{"formula": "(0001) Ti2Pt3Zn2 surface", "sg": "R-3m", "case": "thickness t = 13.2 Å", "xc": "r2SCAN+SOC", "specific surface energy [J/m2]": 0.97}
{"formula": "InGa2Al3P6", "sg": "C2", "xc": "LDA", "calculated minimum direct band gap [eV]": 1.667}